DFT results

Compound  Symmetry  Theory  Remark  Enthalpy of formation [eV per atom]
RuNiGe₂  Fm3̄m, no. 225  PBEsol  -  -0.1
Fr₄BiAsP₄  Fmm2, no. 42  TM  doubtful: it includes the strain energy of another functional's geometry  -0.4
YPdIn  P-62m  TM  -  -0.8
Mg₄SiGeO₈  P3m1, no. 156  LDA  doubtful: it includes the strain energy of another functional's geometry  -2.9